{"compound": "CuNi4Pt3", "space_group": "I4/mmm", "system": "at 5 GPa", "method": "hybrid DFT (HSE06)", "DOS within ~0.2 eV of E_F [states/eV per atom]": 0.394, "near-E_F spin polarization [%]": -38.71, "largest atomic spin magnetic moment [Bohr magnetons]": 0.951}
{"compound": "Fe3LaO9Sr2", "space_group": "P-3m1", "system": "+1% biaxial strain in the (0001) plane", "method": "DFT (r2SCAN)", "V/N [Å^3/atom]": 11.6}
{"compound": "AlC2Cr2Ti", "space_group": "P63/mmc", "method": "MACE-MPA-0 (machine-learned potential)", "frequency of the lowest Γ-point optical mode (negative values denote imaginary frequencies) [1/cm]": 80.28}
{"compound": "fergusonite NbO4Y", "space_group": "C2/c", "method": "DFT (r2SCAN)", "ΔH_f [eV atom⁻¹]": -3.52}
{"compound": "GeSeSn2Te2", "space_group": "P3m1", "method": "PET-MAD-S 1.6 (machine-learned potential)", "frequency of the lowest Γ-point optical mode (negative values denote imaginary frequencies) [1/cm]": 26.71}
{"compound": "SeSr4Te3", "space_group": "Cmmm", "system": "+1.2% uniaxial strain along [100]", "method": "BLYP+D3", "computed minimum vertical band gap [eV]": 2.126}
{"compound": "Ni5Rh3", "space_group": "I-4m2", "method": "DFT (LDA)", "remark": "doubtful: it includes the strain energy of another functional's geometry", "ΔH_f [eV atom⁻¹]": 0.06}
{"compound": "Al4V5", "space_group": "I4/mmm", "method": "MACE-MPA-0 (machine-learned potential)", "elastic stiffness constant C44 [GPa]": 88.53, "ν_H": 0.302, "longitudinal wave velocity of the polycrystalline aggregate [km/s]": 6.302, "transverse sound velocity v_t of the polycrystalline aggregate [km/s]": 3.353, "Θ_D (elastic) [K]": 461.3}
{"compound": "C2F6Mn6Si", "space_group": "P-31m", "method": "rev-vdW-DF2", "remark": "doubtful", "V/N [Å^3/atom]": 11.4}
{"compound": "Mg3O8Si2Sn", "space_group": "C2/m", "system": "-2% biaxial strain in the (100) plane", "method": "DFT-PBEsol", "total energy per atom referenced to zero strain [meV atom⁻¹]": 5.752, "direction-averaged in-plane stress σ_ip (positive for tension) [GPa]": -3.679}
{"compound": "Hf5AlRh4", "space_group": "P4/mmm", "system": "at 6 GPa", "method": "DFT (r2SCAN)", "V/N [Å^3/atom]": 16.8}
{"compound": "HfRe2S3Se2Te", "space_group": "Cm", "system": "-2.4% biaxial strain in the (001) plane, other dimensions held", "method": "r²SCAN+rVV10", "hole effective mass m_h* harmonically averaged over directions [m_e]": 1.498, "direction-averaged in-plane stress σ_ip (positive for tension) [GPa]": -5.583}